r²SCAN+rVV10 run on MgHgTe2 (space group R3m) finished: net magnetic moment μ = 0.00 μ_B/atom
r2SCAN run on La3Ta3N8 (space group Pc), (010) surface (remark: perhaps lowered by a distortion) finished: γ_surf = 1.27 J/m²
r2SCAN run on TiNiPt3Zn3 (space group Pm) finished: G-modulus = 65 GPa, Young's modulus of elasticity = 175 GPa
r²SCAN+rVV10 run on BeAl2SnAs4 (space group I-4) finished: volume per atom = 22.4 Å³ per atom
r2SCAN run on SrZr2N3 (space group P63mc) finished: mass per unit volume = 6.32 g/cm³, decomposition energy (negative if stable) = 74 meV/atom, energy of cohesion = 6.22 eV/atom, electronic density of states at the Fermi level N(EF) = 0.21 per eV per atom
r²SCANh run on Sr16Ag2Zr3Ti11O48 (space group P1) finished: theoretical E_gap with SO coupling = 1.19 eV, decomposition energy (negative if stable) = 52 meV/atom
DD-RSH-CAM run on Mg8SbP3N12 (space group Cm) finished: theoretical fundamental gap at the DD-RSH-CAM level = 4.83 eV
PBEsol run on MgAuCd (space group F-43m) finished: volume per atom = 21.9 Å³ per atom
G0W0 with spin-orbit coupling run on Ta3VSb12O32 (space group P1) finished: theoretical E_gap = 3.09 eV
r2SCAN run on Si37C35 (space group P3m1), neutral silicon vacancy, Si-rich growth conditions finished: E_form = 0.96 eV
r²SCAN+rVV10 run on Sr4MgSiTe2Se (space group P4/nmm) finished: G-modulus = 27 GPa, Young's modulus of elasticity = 66 GPa
r²SCAN+rVV10 run on Na3Cd2TaO6 (space group C2/m) finished: mass per unit volume = 6.40 g/cm³, decomposition energy (negative if stable) = 41 meV/atom, energy of cohesion = 4.72 eV/atom
HSE06 run on SrBeGeO4 (space group Cc) finished: theoretical E_gap = 5.79 eV
r2SCAN run on Rb2GdScO4 (space group Pc) (remark: the magnetic order is undecided) finished: net magnetic moment μ = 0.88 μ_B/atom
r2SCAN run on FeSn4 (space group P4/mmm), (001) surface finished: γ_surf = 0.73 J/m²
r2SCAN run on LiScTe2 (space group P-3m1), (0001) surface finished: ionization energy = 3.40 eV